Computed values

Compound  Symmetry  Case  Method  Remark  Result
LaC8  P6/mmm  -  MGGAC  -  density of states within about 0.2 eV of the Fermi level 0.182 states/eV per atom
La9Ga4  I4/m  -  BEEF-vdW  -  density of states within about 0.4 eV of the Fermi level 1.134 states/eV per atom
PrMnGe  P4/nmm  -  HSE06 hybrid DFT  -  density of states within about 0.2 eV of the Fermi level 0.528 states/eV per atom; spin polarisation near the Fermi level -30.27 %; largest spin moment on one atom 3.746 μB
IrRhP4  Pc  -  r2SCAN meta-GGA  -  electron effective mass 1.07 electron masses
NaGeSbO5  C2/c  substitutional tin on the germanium site, 1 in 6  r2SCAN meta-GGA  -  substitution energy 1.2 eV
MgTi2Sn  P4/mmm  substitutional lead on the magnesium site, 1 in 8  vdW-DF2  -  density of states within about 0.4 eV of the Fermi level 0.996 states/eV per atom
Cs2PbTe2  C2/c  substitutional phosphorus on the tellurium site, 1 in 12  MACE-MPA-0 (machine-learned potential)  -  substitution energy 1.7 eV
Li8N2Te  I41md  substitutional bismuth on the tellurium site, 1 in 4  r2SCAN meta-GGA  doubtful  lattice constant c 10.23 Å
Ti5Zn4Al  P4/mmm  (101) slab, 8.3 Å film  HISS  -  magnetic moment 0.8 μB per atom
BeHgS2  Pmn21  (010) slab, 22.9 Å film  HSE06 hybrid DFT  -  ionization energy 6.0 eV
CuIn  P4/mmm  -  r2SCAN meta-GGA  -  calculated band gap 0.0 eV
NdIrSi3  I4mm  (100) slab, 4.2 Å film  DFT (PBEsol)  -  magnetic moment 0.7 μB per atom
Co3PdNi4  Pmm2  substitutional gallium on the cobalt site (next to 6 Co, 2 Ni and 4 Pd), 1 in 12  r2SCAN meta-GGA  -  lattice constant a 2.529 Å; lattice constant b 3.501 Å; lattice constant c 10.23 Å; mean distance from the doped site to its 12 nearest neighbours 2.594 Å; change in volume per atom 0.916 %
Cu4TiGeSe6  Cm  -  SevenNet-0 (machine-learned potential)  -  formation energy -0.4 eV per atom
YZr5N6  C2/m  (010) slab, 4.9 Å film  DFT-LDA  doubtful  work function 3.6 eV
Ta5Mo2  -  (001) film, about 14 Å thick ({310} on the underlying cubic axes)  HSE06 hybrid DFT  -  calculated band gap 0.0 eV
In3AlN3As  Pm  substitutional tellurium on the arsenic site, 1 in 4  DFT-LDA  -  density of states within about 0.4 eV of the Fermi level 0.174 states/eV per atom
TiPtGa  P63/mmc  (11-20) slab, 4.4 Å film  DFT-LDA  -  density of states within about 0.2 eV of the Fermi level 1.023 states/eV per atom
BaY3Ru  P63/mmc  -  r2SCAN meta-GGA  -  formation energy -0.2 eV per atom
Pt2CuAl  P4/mmm  substitutional rhodium on the copper site, 1 in 8  AM05  -  density of states within about 0.4 eV of the Fermi level 0.357 states/eV per atom
KTe  P63/mmc  Sb substituting for Te, 1 in 16  r2SCAN meta-GGA  -  lattice constant a 5.613 Å; lattice constant c 12.38 Å; mean distance from the doped site to its nearest neighbour 2.791 Å; change in volume per atom 0.252 %
CsC  P31m  neutral Cs vacancy (site 2 of 2), 36-atom cell, C-rich  PET-OMat-S (machine-learned potential)  -  formation energy 1.7 eV
Ta5W2CN6  P3m1  substitutional oxygen on the nitrogen site (site 3 of 6), 4.17% O  HSEsol  -  density of states within about 0.4 eV of the Fermi level 0.230 states/eV per atom
MgSc2SnO6  P-3m1  -  mBEEF  doubtful: it includes the strain energy of another functional's geometry  formation energy -2.8 eV per atom